At the optB88-vdW level, MgCdHgS<sub>3</sub> (magnesium cadmium mercury sulfide) (No. 115) shows a calculated E<sub>g</sub> (direct) of 0.953 eV.
According to HSE, Ag<sub>2</sub>Pb<sub>2</sub>S<sub>3</sub> (silver lead sulfide) (No. 12) (fixed Na<sub>2</sub>Pb<sub>2</sub>S<sub>3</sub> cell) (remark: without LO-TO splitting) has a highest-frequency Γ mode without LO–TO splitting of 236 1/cm.
According to r2SCAN-L, Al1 B3 P2 Sb2 (No. 35) has a volume of 17 A^3/atom.
At the GGA-PBEsol level, Cs<sub>2</sub>SnSe<sub>3</sub> (cesium tin selenide) (No. 63) (remark: without LO-TO splitting) shows a highest-frequency Γ mode without LO–TO splitting of 244 1/cm.
At the r²SCAN level, CeNiO<sub>3</sub> (cerium nickel oxide) (No. 167) (remark: doubtful) shows an E<sub>form</sub> of -2.6 eV/atom.
According to GGA-PBEsol, Al1 B1 Ga1 N3 (No. 44) has a polycrystalline longitudinal elastic wave velocity v<sub>l</sub> of 9.706 km/s, a transverse acoustic velocity v<sub>T</sub> in polycrystalline form of 5.625 km/s and an elastic-constant Debye temperature T<sub>D</sub> of 890.9 K.
According to PET-MAD-S 1.6 (machine-learned potential), KPt2P2 (I4/mmm) has an E<sub>form</sub> of -0.6 eV/atom.
According to HSE, Cd1 Se3 Te1 Zn3 (No. 160) has a calculated E<sub>g</sub> (direct) of 1.445 eV.